Computed values

compound, system, method, remark, electron affinity [eV]
Sb2O2ClBr, "2D slab, +2.4% in-plane uniaxial strain perpendicular to the shortest lattice vector", DFT-PBEsol, -, 4.99
SnBiSbTe4, 2D slab, HSE06@PBE, -, 4.25
GeSnCl4, "sheet, on the lattice of CdSnCl4", HSE03, -, 4.24
WSeTe, 2D slab, DFT-HSE06, doubtful, 3.83
calcium bromide (CaBr2), "2D slab, constrained to the PbBr2 lattice", RPBE, -, 2.42
ZrSSe, sheet, HSE06@PBE, -, 4.73
bismuth sulfide (Bi2S3), "2D slab, constrained to the Bi2Se3 lattice", HSE06@PBE, -, 4.47
WMo3S8, 2D slab, HSE06@PBE, -, 3.85
WMoSe4, 2D slab, DFT-r2SCAN, -, 3.89
Cr2I2ClBr3, "sheet, +1% biaxial strain in its plane", DFT-HSE06, doubtful, 4.68
Bi3SbSe6, sheet, rSCAN, doubtful, 5.08
PbZrBr6, "2D slab, ε_biax = +3% in plane", DFT-PBEsol, -, 4.27
In4Te2SeS, 2D slab, DFT-r2SCAN, doubtful, 4.28
germanium telluride (GeTe), 2D slab, DFT-PBEsol, -, 3.45
BeSiCSe, "sheet, on the lattice of BeSiCTe", PBE+D3(BJ), doubtful, 4.04
tungsten ditelluride (WTe2), "2D slab, ε_biax = +1.5% in plane", DFT-PBE, -, 3.84
MoSSe, 2D slab, DFT-HSE06, doubtful, 4.10
HfPtSe4, sheet, DFT-PBEsol, -, 4.91
Hf3TiS8, "sheet, +1% biaxial strain in its plane", DFT-PBE, -, 5.57
ScTeCl, "2D slab, uniaxial strain of -2% parallel to the shortest primitive vector", HSEsol, -, 4.67
WMoO6, "2D slab, ε_biax = +2.4% in plane", DFT-PBE, doubtful, 6.55
Ge2PBr, "sheet, +2% biaxial strain in its plane", DFT-PBEsol, -, 4.51
InGaSe2, "2D slab, constrained to the InGaS2 lattice", DFT-r2SCAN, doubtful, 3.86
Al2SeS, 2D slab, PBE+D3(BJ), -, 3.88